When the (110) surface of intermetallic YScCu in I4mm, #107 (14.1 Å thin film) is calculated with PBEsol, the work function Φ is 3.10 eV.
We ran r2SCAN on LaMnFeSi2 in I-4m2 and found that its formation energy from the elements is -0.52 eV atom⁻¹.